Relaxed structures from a DFT study of these cases:
- Al on Zn's site with added H near the interface of amorphous Al2O3 on ZnO(11-20)
- Al on Zn's site near the interface of amorphous Al2O3 on ZnO(11-20)

They can include metastable forms and reference structures, such as a clean host or a free molecule. Learned potentials proposed many of the starting structures, and made any amorphous part.

A periodic cell (Al50HO139Zn64, charge +1), relaxed in r2SCAN:
254
Lattice="11.2082 0 0 0 10.4233 0 0 0 24.4161" pbc="T T T"
Zn 7.496 2.718 0.231
O 3.921 7.176 0.513
O 9.673 1.751 0.592
Zn 3.801 5.177 0.595
O 7.547 10.068 0.584
Zn 9.539 10.22 0.582
O 7.528 4.617 0.707
O 3.76 2.097 0.841
Zn 1.842 2.627 0.784
O 1.843 4.63 0.753
O 9.451 7.29 0.846
Zn 1.967 7.93 0.755
Zn 7.618 7.945 0.803
O 1.978 9.827 0.822
Zn 3.725 0.089 0.917
Zn 9.285 5.258 0.929
O 6.698 2.105 2.19
Zn 6.603 5.231 2.228
Zn 4.801 7.829 2.237
Zn 6.708 0.15 2.281
Zn 10.318 2.549 2.253
O 4.699 4.67 2.279
O 4.858 9.816 2.332
O 1.008 1.987 2.388
Zn 4.856 2.701 2.382
O 10.37 4.547 2.395
Zn 0.996 5.26 2.435
O 1.102 7.207 2.437
O 6.66 7.223 2.354
Zn 10.459 7.846 2.42
O 10.355 9.799 2.352
Zn 1.006 10.422 2.351
Zn 7.585 2.647 3.84
Zn 3.879 0.003 3.937
O 3.872 1.987 3.934
O 7.558 4.626 3.919
Zn 3.8 5.257 3.909
O 3.886 7.229 3.902
Zn 7.608 7.846 3.943
O 7.601 9.821 3.886
Zn 9.459 0.037 3.955
O 9.454 2.017 3.951
Zn 1.997 2.584 3.97
O 1.964 4.567 3.986
Zn 9.428 5.218 3.993
O 9.472 7.19 4.012
Zn 2.022 7.87 4.02
O 2.001 9.836 3.994
Zn 6.508 5.279 5.399
O 6.672 1.955 5.484
Zn 4.806 2.591 5.548
O 4.721 4.575 5.527
Zn 4.799 7.832 5.543
Zn 6.681 10.393 5.519
Zn 1.082 0.024 5.608
O 1.073 2.004 5.617
Zn 10.408 2.59 5.566
Zn 1.093 5.198 5.597
O 1.08 7.175 5.632
O 6.683 7.211 5.589
Zn 10.443 7.873 5.563
O 4.812 9.796 5.551
O 10.415 9.833 5.579
O 10.353 4.597 5.658
H 8.37 4.53 6.573
O 7.506 4.45 7.01
Zn 7.597 2.377 7.135
O 7.643 9.785 7.143
O 3.906 1.962 7.178
O 9.505 1.963 7.209
Zn 2.038 2.586 7.233
O 2.005 4.571 7.228
Zn 3.876 5.192 7.193
O 3.903 7.165 7.174
O 9.547 7.244 7.237
Zn 2.035 7.801 7.246
Zn 7.644 7.81 7.197
O 2.023 9.775 7.203
Zn 3.893 10.403 7.175
Zn 9.518 10.39 7.243
Zn 10.046 5.426 7.369
O 6.736 1.898 8.801
Zn 10.478 2.503 8.833
Zn 4.877 2.559 8.78
O 4.886 4.546 8.765
Zn 6.74 5.183 8.781
O 6.752 7.135 8.829
Zn 4.864 7.77 8.787
O 4.857 9.738 8.752
Zn 6.728 10.33 8.817
Zn 1.128 10.404 8.845
O 1.16 1.957 8.88
O 10.534 4.493 8.917
Zn 1.215 5.142 8.942
O 1.129 7.125 8.878
Zn 10.5 7.849 8.894
O 10.461 9.793 8.865
O 7.705 4.479 10.286
O 4.002 1.927 10.396
Zn 7.738 2.494 10.383
Zn 3.975 5.125 10.431
O 3.974 7.103 10.405
O 9.569 7.067 10.419
O 2.057 9.703 10.402
O 7.709 9.674 10.362
Zn 3.908 10.367 10.362
O 9.597 1.837 10.458
Zn 2.132 2.525 10.521
O 2.111 4.518 10.522
Zn 2.108 7.743 10.484
Zn 7.703 7.714 10.476
Zn 9.565 5.08 10.557
Zn 9.575 10.268 10.597
O 4.939 9.715 11.894
O 6.813 1.811 12.03
Zn 10.665 2.352 12.036
Zn 6.842 5.068 11.994
Zn 4.911 2.47 12.074
O 10.565 4.331 12.09
O 4.947 4.493 12.063
Zn 10.481 7.595 12.101
Zn 4.886 7.731 12.051
Zn 6.822 10.204 12.09
O 1.332 1.764 12.16
O 6.742 7.048 12.211
O 1.239 7.136 12.237
O 10.549 9.576 12.205
Zn 1.218 10.222 12.165
Zn 1.189 5.077 12.253
O 8.049 4.1 13.095
O 9.225 6.476 13.172
O 8.109 9.225 13.153
O 2.694 9.382 13.198
O 9.325 1.513 13.414
O 3.762 1.586 13.376
Al 7.78 2.425 13.422
O 2.509 4.144 13.37
O 3.778 6.757 13.387
Al 4.178 10.301 13.493
Al 4.041 5.001 13.567
Al 7.865 7.535 13.57
Al 2.315 7.735 13.589
Al 9.686 4.805 13.658
Al 2.212 2.38 13.792
Al 9.606 9.917 13.912
O 0.582 2.867 14.36
O 0.221 5.534 14.36
O 5.588 9.957 14.409
O 11.115 0.244 14.608
O 6.804 1.992 14.811
O 4.936 4.213 14.845
O 9.947 8.305 14.829
Al 10.408 1.932 14.851
O 9.523 3.694 15.088
O 1.385 8.11 15.096
Al 11.169 7.06 15.176
Al 1.278 4.332 15.326
O 7.516 7.307 15.315
Al 6.803 0.26 15.376
O 8.563 10.368 15.502
O 2.445 0.372 15.694
O 2.731 5.537 15.71
Al 1.008 9.851 15.717
O 2.531 2.976 15.758
Al 6.176 3.214 15.946
Al 3.794 4.149 16.248
O 6.879 4.852 16.25
O 4.966 7.71 16.315
Al 8.968 7.774 16.271
Al 6.294 6.518 16.42
O 10.139 1.801 16.61
O 10.301 6.635 16.648
Al 9.96 3.556 16.801
Al 3.179 1.5 16.853
O 4.666 2.679 16.921
O 0.361 4.343 16.9
Al 3.434 6.74 16.977
O 6.332 0.074 17.054
Al 9.449 0.166 17.087
O 11.101 9.724 17.207
O 7.291 2.746 17.352
O 4.555 5.373 17.456
Al 5.024 9.121 17.616
O 1.722 6.818 17.733
O 8.706 8.79 17.667
O 3.933 0.062 17.847
Al 7.426 4.58 17.918
Al 0.177 5.906 17.999
O 7.202 6.587 17.991
Al 7.02 1.259 18.223
O 9.195 4.438 18.16
O 2.146 1.607 18.416
O 3.878 7.889 18.406
O 8.669 0.728 18.619
O 2.77 4.164 18.854
Al 7.584 8.091 18.867
Al 11.106 9.036 18.866
Al 4.497 4.5 19.031
Al 1.317 3.054 19.09
O 10.68 7.313 19.129
Al 2.36 7.664 19.15
O 6.139 9.107 19.135
Al 2.827 0.153 19.19
O 6.255 4.178 19.229
O 1.632 9.256 19.31
O 10.856 2.393 19.362
O 0.39 4.76 19.43
Al 9.963 3.954 19.757
O 6.277 1.48 19.909
Al 9.674 1.265 20.082
O 10.381 9.953 20.198
O 8.635 2.78 20.316
Al 5.717 10.261 20.436
Al 6.958 3.136 20.513
O 2.173 6.657 20.493
O 8.143 7.732 20.497
Al 9.79 6.964 20.641
Al 2.299 4.816 20.656
O 3.911 10.314 20.653
O 4.172 4.739 20.775
O 1.764 3.04 20.863
O 9.461 5.236 20.914
O 6.857 4.384 21.804
O 11.015 7.631 21.777
O 6.63 9.657 21.831
O 1.368 0.172 22.036
O 10.128 1.183 21.978
Al 10.866 9.936 21.963
Al 5.264 5.09 22.094
O 5.439 6.85 22.139
Al 1.589 7.097 22.146
Al 7.087 7.789 22.108
Al 1.632 1.98 22.201
Al 3.125 10.121 22.329
O 1.811 5.273 22.36
Al 8.619 4.946 22.501
O 2.912 8.282 22.541
O 3.283 1.586 22.723
O 8.453 6.793 22.796
O 8.758 3.305 23.117
Al 10.101 2.279 23.371
Al 4.56 7.93 23.4
O 10.155 9.225 23.449
O 0.659 2.796 23.494
O 4.609 4.183 23.5
O 6.105 1.582 23.63
O 10.279 5.32 23.603
Al 10.209 7.362 23.553
O 4.499 9.82 23.57
Al 6.345 10.17 23.595
Al 4.536 2.407 23.664
Al 0.822 5.066 23.76
O 6.369 8.257 23.806
O 0.858 6.982 23.921

A periodic cell (Al50HO139Zn64, charge +1), relaxed in r2SCAN:
254
Lattice="11.2082 0 0 0 10.4233 0 0 0 24.4161" pbc="T T T"
Zn 7.509 2.72 0.223
O 3.933 7.178 0.517
O 9.684 1.747 0.589
Zn 3.812 5.179 0.601
O 7.558 10.069 0.582
Zn 9.551 10.217 0.582
O 7.541 4.63 0.674
O 3.774 2.098 0.843
Zn 1.855 2.627 0.782
O 1.86 4.629 0.752
O 9.463 7.289 0.846
Zn 1.978 7.929 0.756
Zn 7.632 7.946 0.797
O 1.99 9.827 0.819
Zn 3.736 0.089 0.917
Zn 9.302 5.256 0.926
O 6.716 2.115 2.184
Zn 10.339 2.541 2.245
Zn 6.614 5.24 2.194
Zn 4.81 7.832 2.243
Zn 6.718 0.16 2.274
O 4.715 4.678 2.287
O 4.87 9.82 2.334
O 10.372 9.792 2.349
O 1.031 1.986 2.39
Zn 4.874 2.71 2.377
O 10.404 4.539 2.37
Zn 1.032 5.251 2.448
O 1.119 7.2 2.438
O 6.671 7.23 2.352
Zn 10.478 7.838 2.42
Zn 1.022 10.42 2.352
Zn 7.608 2.64 3.839
Zn 3.891 0.012 3.937
O 3.901 1.999 3.938
O 9.472 1.999 3.935
O 7.591 4.619 3.867
Zn 3.846 5.253 3.944
O 3.903 7.229 3.911
Zn 7.63 7.878 3.925
O 7.608 9.847 3.887
Zn 9.48 0.021 3.957
Zn 2.02 2.589 3.971
O 2.006 4.573 4.005
Zn 9.46 5.206 3.967
O 9.476 7.181 4.003
Zn 2.033 7.863 4.026
O 2.019 9.83 3.991
Zn 6.628 5.363 5.324
O 6.71 1.985 5.507
Zn 4.832 2.601 5.544
Zn 10.443 2.577 5.533
Zn 6.694 10.415 5.526
Zn 1.086 0.002 5.603
O 1.101 1.981 5.608
O 4.825 4.601 5.564
O 10.393 4.566 5.595
Zn 1.086 5.202 5.611
O 1.082 7.178 5.632
O 6.695 7.268 5.579
Zn 10.428 7.822 5.589
Zn 4.801 7.854 5.55
O 4.825 9.819 5.556
O 10.421 9.793 5.58
Zn 7.702 2.382 7.136
H 6.38 4.178 7.089
O 7.311 4.469 7.129
Zn 3.891 0.001 7.174
O 9.569 1.944 7.195
O 3.924 1.983 7.175
Zn 2.045 2.583 7.229
O 2.012 4.565 7.227
Zn 3.867 5.211 7.193
O 9.483 7.148 7.221
O 3.903 7.181 7.176
Zn 2.026 7.802 7.249
Zn 7.626 7.83 7.217
O 2.029 9.777 7.206
O 7.649 9.803 7.152
Zn 9.536 10.37 7.24
Zn 9.713 5.24 7.25
O 6.754 1.919 8.781
Zn 10.491 2.511 8.844
Zn 4.885 2.56 8.794
O 4.853 4.555 8.788
Zn 4.829 7.806 8.801
Zn 10.463 7.776 8.845
O 4.85 9.77 8.758
Zn 1.11 10.388 8.841
Zn 6.725 10.351 8.821
O 1.162 1.946 8.872
O 10.437 4.5 8.852
Zn 1.123 5.139 8.893
Zn 6.677 5.275 8.945
O 1.114 7.121 8.871
O 6.725 7.202 8.867
O 10.454 9.74 8.857
O 7.688 4.479 10.345
O 3.992 1.941 10.401
Zn 7.734 2.493 10.384
Zn 3.906 5.129 10.439
O 3.949 7.108 10.41
O 9.55 7.068 10.421
O 2.046 9.705 10.402
O 7.702 9.705 10.373
Zn 3.89 10.38 10.372
O 9.596 1.831 10.451
Zn 2.119 2.534 10.513
O 2.041 4.526 10.492
Zn 9.553 5.082 10.547
Zn 2.078 7.742 10.478
Zn 7.701 7.752 10.511
Zn 9.581 10.259 10.583
O 4.928 9.721 11.897
O 6.803 1.824 12.034
Zn 10.654 2.352 12.037
Zn 6.817 5.075 12.043
Zn 4.901 2.485 12.08
O 10.541 4.33 12.088
O 4.918 4.508 12.062
Zn 10.468 7.596 12.097
Zn 4.87 7.736 12.052
Zn 6.81 10.217 12.101
O 1.323 1.769 12.154
Zn 1.166 5.08 12.248
O 1.224 7.139 12.237
O 6.727 7.058 12.226
O 10.54 9.577 12.206
Zn 1.208 10.226 12.164
O 8.028 4.109 13.132
O 9.214 6.48 13.177
O 8.1 9.23 13.156
O 2.682 9.389 13.199
O 9.317 1.518 13.415
O 3.753 1.591 13.376
Al 7.771 2.427 13.428
O 2.493 4.15 13.363
O 3.764 6.766 13.39
Al 4.167 10.305 13.497
Al 4.021 5.011 13.576
Al 7.857 7.541 13.58
Al 2.301 7.742 13.586
Al 9.672 4.808 13.664
Al 2.203 2.385 13.785
Al 9.599 9.919 13.912
O 0.576 2.867 14.358
O 0.213 5.535 14.358
O 5.58 9.961 14.41
O 11.109 0.246 14.607
O 6.795 1.99 14.816
O 4.93 4.216 14.843
O 9.937 8.307 14.832
Al 10.402 1.934 14.853
O 9.524 3.694 15.095
O 1.376 8.111 15.095
Al 11.161 7.061 15.174
Al 1.272 4.332 15.322
O 7.51 7.309 15.323
Al 6.798 0.259 15.379
O 8.559 10.372 15.504
O 2.443 0.369 15.696
O 2.73 5.538 15.704
Al 1.003 9.853 15.716
O 2.526 2.977 15.755
Al 6.172 3.215 15.948
Al 3.79 4.149 16.248
O 6.875 4.852 16.252
O 4.963 7.711 16.315
Al 8.964 7.772 16.277
Al 6.289 6.516 16.425
O 10.14 1.8 16.613
O 10.299 6.635 16.648
Al 9.963 3.555 16.806
Al 3.176 1.5 16.852
O 4.661 2.679 16.92
O 0.363 4.344 16.9
Al 3.432 6.741 16.975
O 6.33 0.072 17.057
Al 9.448 0.166 17.088
O 11.1 9.723 17.207
O 7.288 2.745 17.353
O 4.554 5.374 17.455
Al 5.023 9.121 17.618
O 1.722 6.818 17.731
O 8.705 8.79 17.67
O 3.932 0.062 17.847
Al 7.427 4.578 17.918
Al 0.178 5.906 17.999
O 7.201 6.586 17.993
Al 7.021 1.259 18.224
O 9.195 4.437 18.162
O 2.147 1.609 18.417
O 3.878 7.888 18.407
O 8.669 0.728 18.621
O 2.772 4.165 18.857
Al 7.584 8.09 18.869
Al 11.107 9.035 18.865
Al 4.499 4.502 19.031
Al 1.318 3.056 19.092
O 10.682 7.312 19.13
Al 2.36 7.664 19.149
O 6.139 9.105 19.137
Al 2.827 0.154 19.191
O 6.257 4.178 19.23
O 1.633 9.256 19.309
O 10.858 2.393 19.362
O 0.391 4.76 19.43
Al 9.964 3.954 19.759
O 6.278 1.48 19.91
Al 9.677 1.264 20.082
O 10.383 9.952 20.198
O 8.637 2.779 20.316
Al 5.719 10.261 20.437
Al 6.96 3.136 20.514
O 2.177 6.656 20.493
O 8.146 7.731 20.497
Al 9.793 6.963 20.643
Al 2.304 4.816 20.659
O 3.913 10.314 20.654
O 4.177 4.739 20.777
O 1.768 3.041 20.865
O 9.462 5.236 20.916
O 6.862 4.382 21.807
O 11.023 7.631 21.776
O 6.636 9.658 21.83
O 1.375 0.171 22.035
O 10.137 1.182 21.976
Al 10.873 9.935 21.961
Al 5.27 5.09 22.096
O 5.446 6.85 22.141
Al 1.596 7.097 22.147
Al 7.094 7.79 22.108
Al 1.64 1.978 22.201
Al 3.131 10.12 22.331
O 1.821 5.274 22.363
Al 8.624 4.946 22.506
O 2.921 8.281 22.543
O 3.291 1.586 22.724
O 8.462 6.796 22.795
O 8.771 3.302 23.112
Al 10.113 2.276 23.369
Al 4.569 7.931 23.401
O 10.164 9.225 23.448
O 0.669 2.792 23.496
O 4.617 4.184 23.504
O 6.115 1.583 23.628
O 10.29 5.321 23.598
Al 10.218 7.362 23.551
O 4.508 9.82 23.57
Al 6.354 10.171 23.593
Al 4.545 2.407 23.664
Al 0.832 5.07 23.764
O 6.378 8.258 23.806
O 0.867 6.984 23.922

A periodic cell (Al50HO139Zn64, net moment 1 μB), relaxed in r2SCAN:
254
Lattice="11.2082 0 0 0 10.4233 0 0 0 24.4161" pbc="T T T"
Zn 7.511 2.731 0.237
O 3.931 7.186 0.503
O 9.686 1.756 0.585
Zn 3.812 5.188 0.604
O 7.56 10.082 0.56
Zn 9.552 10.225 0.579
O 1.857 4.638 0.747
O 7.538 4.648 0.667
O 3.779 2.104 0.841
Zn 1.862 2.643 0.793
O 9.463 7.303 0.835
Zn 1.98 7.934 0.759
Zn 7.63 7.959 0.796
O 1.986 9.838 0.784
Zn 3.731 0.096 0.92
Zn 9.297 5.274 0.938
O 6.728 2.128 2.176
Zn 6.623 5.234 2.217
Zn 4.817 7.836 2.24
Zn 6.724 0.173 2.257
Zn 10.342 2.543 2.253
O 4.719 4.678 2.271
O 6.673 7.229 2.335
O 4.877 9.828 2.321
O 10.375 9.795 2.33
Zn 1.025 10.422 2.335
O 1.034 1.986 2.385
Zn 4.878 2.713 2.387
O 10.396 4.54 2.364
O 1.121 7.203 2.422
Zn 10.48 7.841 2.419
Zn 1.024 5.253 2.456
Zn 7.612 2.656 3.849
O 7.624 9.823 3.843
Zn 3.883 0.019 3.925
Zn 9.489 0.024 3.948
O 3.91 2.001 3.943
O 9.469 1.999 3.935
O 7.57 4.633 3.904
Zn 3.847 5.249 3.932
O 3.906 7.224 3.888
Zn 7.64 7.843 3.917
Zn 2.023 2.588 3.979
O 2.009 4.567 3.991
Zn 9.457 5.184 3.989
O 9.485 7.163 3.985
Zn 2.039 7.856 4.018
O 2.021 9.825 3.963
Zn 6.606 5.361 5.411
Zn 6.646 10.336 5.431
O 6.71 1.953 5.501
Zn 10.433 2.584 5.549
O 4.816 4.6 5.542
Zn 4.785 7.823 5.545
O 4.794 9.793 5.545
O 10.443 9.766 5.542
O 1.095 1.969 5.602
Zn 4.843 2.616 5.564
O 10.419 4.565 5.596
Zn 1.095 5.184 5.618
O 1.106 7.163 5.618
O 6.698 7.304 5.582
Zn 10.451 7.788 5.571
Zn 1.103 10.417 5.586
H 7.587 3.836 6.981
O 7.627 4.795 7.104
Zn 7.665 1.751 7.155
O 9.575 1.879 7.194
O 3.922 1.961 7.173
Zn 2.041 2.566 7.224
O 2.03 4.543 7.227
Zn 3.887 5.179 7.184
Zn 9.621 5.249 7.238
O 3.902 7.154 7.173
O 9.505 7.213 7.22
Zn 2.028 7.782 7.245
Zn 7.645 7.87 7.211
O 2.02 9.761 7.203
O 7.648 9.91 7.152
Zn 9.646 10.276 7.237
Zn 3.882 10.408 7.173
O 6.727 1.86 8.824
Zn 10.479 2.519 8.824
Zn 4.879 2.561 8.778
O 4.847 4.543 8.798
O 10.451 4.5 8.834
Zn 6.666 5.235 8.838
O 6.732 7.198 8.846
Zn 4.823 7.76 8.796
O 4.815 9.731 8.768
Zn 1.125 10.38 8.846
O 1.152 1.935 8.873
Zn 1.125 5.122 8.877
O 1.136 7.105 8.879
Zn 10.484 7.738 8.854
O 10.476 9.71 8.895
Zn 6.673 10.262 8.901
O 7.669 4.483 10.308
O 9.589 1.826 10.448
O 3.988 1.933 10.4
Zn 7.734 2.501 10.379
Zn 3.905 5.12 10.436
O 9.559 7.045 10.435
O 3.953 7.099 10.429
O 2.039 9.697 10.423
O 7.711 9.661 10.403
Zn 3.878 10.375 10.379
Zn 2.114 2.531 10.498
O 2.039 4.521 10.502
Zn 9.553 5.056 10.511
Zn 2.083 7.733 10.479
Zn 7.703 7.698 10.498
Zn 9.582 10.254 10.586
O 4.926 9.724 11.911
O 6.801 1.819 12.038
Zn 10.647 2.354 12.021
Zn 6.812 5.069 12.005
Zn 4.898 2.479 12.067
O 10.532 4.332 12.09
O 4.913 4.5 12.072
Zn 10.469 7.592 12.094
Zn 4.874 7.734 12.056
Zn 6.811 10.213 12.107
O 1.318 1.773 12.158
Zn 1.161 5.082 12.236
O 6.726 7.05 12.24
O 10.529 9.575 12.227
Zn 1.197 10.225 12.167
O 1.224 7.14 12.252
O 8.02 4.115 13.124
O 9.219 6.491 13.207
O 8.083 9.236 13.189
O 2.674 9.396 13.219
O 9.313 1.523 13.421
O 3.747 1.598 13.383
Al 7.766 2.433 13.425
O 2.484 4.162 13.384
O 3.766 6.769 13.408
Al 4.161 10.311 13.503
Al 4.022 5.012 13.576
Al 7.849 7.54 13.588
Al 2.3 7.744 13.594
Al 9.665 4.81 13.659
Al 2.192 2.393 13.765
Al 9.595 9.923 13.919
O 0.576 2.868 14.369
O 0.21 5.533 14.364
O 5.56 9.971 14.436
O 11.104 0.252 14.618
O 6.791 1.999 14.818
Al 10.398 1.939 14.854
O 4.923 4.223 14.855
O 9.935 8.322 14.853
O 9.517 3.699 15.094
O 1.369 8.109 15.104
Al 11.148 7.061 15.168
Al 1.275 4.336 15.321
O 7.504 7.315 15.335
Al 6.794 0.267 15.382
O 8.555 10.387 15.515
O 2.436 0.362 15.722
O 2.724 5.544 15.721
Al 0.996 9.851 15.721
O 2.523 2.982 15.773
Al 6.166 3.223 15.949
Al 3.783 4.156 16.258
O 6.872 4.858 16.256
O 4.959 7.72 16.322
Al 8.96 7.777 16.284
Al 6.281 6.521 16.433
O 10.138 1.811 16.618
O 10.293 6.637 16.651
Al 9.962 3.565 16.803
Al 3.168 1.51 16.858
O 4.66 2.691 16.934
O 0.362 4.351 16.903
Al 3.426 6.75 16.98
O 6.328 0.082 17.063
Al 9.446 0.176 17.092
O 11.093 9.731 17.216
O 7.286 2.752 17.354
O 4.556 5.388 17.461
Al 5.018 9.134 17.618
O 1.717 6.828 17.738
O 8.699 8.796 17.677
O 3.935 0.079 17.861
Al 7.425 4.582 17.92
Al 0.174 5.913 17.999
O 7.195 6.59 18.001
Al 7.018 1.268 18.227
O 9.192 4.443 18.162
O 2.14 1.616 18.424
O 3.87 7.903 18.408
O 8.666 0.736 18.624
O 2.77 4.174 18.853
Al 7.577 8.096 18.871
Al 11.1 9.04 18.87
Al 4.498 4.505 19.03
Al 1.313 3.066 19.092
O 10.674 7.318 19.133
O 6.132 9.111 19.138
Al 2.822 0.163 19.198
O 6.255 4.182 19.232
Al 2.355 7.674 19.154
O 1.627 9.264 19.314
O 10.855 2.402 19.367
O 0.387 4.768 19.431
Al 9.96 3.961 19.76
O 6.273 1.488 19.911
Al 9.673 1.273 20.085
O 10.379 9.96 20.2
O 8.631 2.786 20.313
Al 5.713 10.27 20.436
Al 6.957 3.144 20.521
O 2.177 6.663 20.494
O 8.142 7.74 20.495
Al 9.785 6.968 20.649
Al 2.304 4.824 20.659
O 3.908 10.323 20.657
O 4.176 4.747 20.774
O 1.769 3.05 20.862
O 9.456 5.24 20.916
O 6.859 4.395 21.806
O 11.022 7.632 21.771
O 6.636 9.668 21.822
O 1.372 0.187 22.03
O 10.133 1.195 21.973
Al 10.872 9.951 21.961
Al 5.267 5.099 22.096
O 5.443 6.861 22.131
Al 1.593 7.103 22.149
Al 7.091 7.799 22.107
Al 1.639 1.994 22.203
Al 3.126 10.132 22.337
O 1.815 5.279 22.359
Al 8.625 4.955 22.517
O 2.917 8.291 22.533
O 3.289 1.598 22.723
O 8.464 6.807 22.785
O 8.764 3.306 23.106
Al 10.11 2.289 23.369
Al 4.566 7.941 23.396
O 10.164 9.234 23.438
O 0.664 2.811 23.489
O 4.61 4.192 23.495
Al 10.22 7.371 23.55
O 6.114 1.595 23.613
O 10.284 5.327 23.594
O 4.508 9.829 23.562
Al 6.352 10.184 23.585
Al 4.545 2.417 23.664
Al 0.827 5.07 23.762
O 6.378 8.267 23.796
O 0.865 6.99 23.915
